1. clean copper (111) surface, reaction [C6H5N]H* + Hf(NO3)4 → [C6H5N]Hf(NO3)3* + HNO3 at a full inhibitor layer of aniline (bound by aniline → C6H6N* + ½ H2; 5.4 per nm²), 1.48 nm² slab cell, gas phase at 10 Pa: transition-state theory on rev-vdW-DF2//r2SCAN+rVV10 (remark: not checked against measurements; a lower path may exist; from a constrained structure, not a true saddle; with estimated vibrations) log10[k(250 °C)/s⁻¹] for the adsorbed precursor state reacting -63.9
2. Sr3In4Pb (space group Cmcm), r2SCAN structure, axes a < b < c: r2SCAN with spin–orbit coupling G/A (ballistic) across (111) 0.112 ×10¹⁵ S/m²